{"compound": "monoclinic HfTaTe4", "space_group": "P2/m, #10", "system": "substitutional I on the Te site (I_Te) (next to 2 Hf and 1 Ta), 1-in-16 replacement", "method": "rev-vdW-DF2", "density of states within about 0.4 eV of the Fermi level [states/eV per atom]": 0.454}
{"compound": "tetragonal RuCoSi2", "space_group": "P4/mmm, #123", "system": "substitutional As on the Si site (As_Si), 1-in-16 replacement", "method": "PBEsol", "density of states within about 0.4 eV of the Fermi level [states/eV per atom]": 0.465}